First-principles data

* CdPb₃Ta₄O₁₄ (R-3m): HSE ΔE_mix vs. Fd-3m Pb₂Ta₂O₇ and Fd-3m Cd₂Ta₂O₇ -27.90 meV per atom